First-principles data

hexagonal lanthanum(III) oxide [P-3m1], Se_O, at the 1a Wyckoff position with 6 La + 6 O neighbours, average distance 2.94 Å; DD-RSH-CAM (remark: this charge state isn't settled); shortest Se–O bond length, q = +6: 1.67 angstrom; displacement of Se from the lattice site in charge state +6: 0.13 angstrom; shortest Se–O bond length, q = +2: 1.82 angstrom; displacement of Se from the lattice site in charge state +2: 0.03 angstrom; shortest Se–La bond length, q = 0: 2.91 angstrom; displacement of Se from the lattice site in charge state 0: 0.00 angstrom
alpha-aluminium oxide, Se_O; HSE06 (remark: this charge state isn't settled); shortest Se–O bond length, q = +6: 1.67 angstrom; displacement of Se from the lattice site in charge state +6: 1.18 angstrom; shortest Se–O bond length, q = +5: 1.69 angstrom; displacement of Se from the lattice site in charge state +5: 1.27 angstrom; shortest Se–O bond length, q = +4: 1.74 angstrom; displacement of Se from the lattice site in charge state +4: 1.26 angstrom
tetragonal zirconium oxide, Se_O; DD-RSH-CAM (remark: this charge state isn't settled); shortest Se–O bond length, q = +6: 1.70 angstrom; displacement of Se from the lattice site in charge state +6: 1.95 angstrom; shortest Se–O bond length, q = +2: 1.81 angstrom; displacement of Se from the lattice site in charge state +2: 0.39 angstrom; shortest Se–Zr bond length, q = 0: 2.49 angstrom; displacement of Se from the lattice site in charge state 0: 0.34 angstrom
anatase titania [I4₁/amd], Se_O; HSE06; shortest Se–O bond length, q = +6: 1.70 angstrom; displacement of Se from the lattice site in charge state +6: 1.92 angstrom; shortest Se–O bond length, q = +2: 1.88 angstrom; displacement of Se from the lattice site in charge state +2: 1.11 angstrom; shortest Se–Ti bond length, q = 0: 2.36 angstrom; displacement of Se from the lattice site in charge state 0: 0.80 angstrom
periclase (magnesia), Se_O; r2SCAN; shortest Se–O bond length, q = +4: 1.79 angstrom; displacement of Se from the lattice site in charge state +4: 1.52 angstrom